monoclinic ZrO2 (P21/c), Te on O's site, on the O site with 4 Zr neighbours at a mean 2.21 Å, net spin 0 μB at charge +4 and 1 μB at charge +3 / r2SCAN (remark: it has rearranged away from the named sites; one charge is never the lowest (negative U); such energies were too low in their lab check) / vertical PL energy, conduction band electron captured by the defect at q = +4 0.70 eV / E_abs for electron photoemission to the conduction band from q = +3 (vertical) 3.35 eV
2H-MoS2 (P63/mmc), substitutional As impurity at the S site / HSE06 (remark: not checked against measurements) / max. stable charge state q 0.00 e / lowest charge state that is stable -1 e
the gas-phase reaction MoI4 + H2 → MoHI3 + HI / PBE0-D3(BJ) (remark: not checked against measurements; the saddle lies below the separated products; oxidative addition wasn't searched) / one-step barrier height in enthalpy at 298 K with respect to the free reactants 116.4 kJ mol⁻¹ / single-step activation entropy from isolated reactants at T = 298 K, p = 1 bar -98 J/(mol K)
the first transition state in the aqueous cleavage of the Si-O bond of Si(OSiH3)2(OH)-OSiH3 (a cluster model of SiO2) by F⁻ with NH4⁺, 3 further explicit waters, etchant at 1 mol/L, its parts already together, associative path; at this point: Si-F forms / ωB97M-V/SMD//B3LYP-D4 / Wiberg index of the scissile Si–O bond to the leaving group 0.70 / IAO atomic charge at the Si centre 1.89 e / leaving-oxygen IAO charge -1.01 e / Si-F WBO (bond being formed) 0.20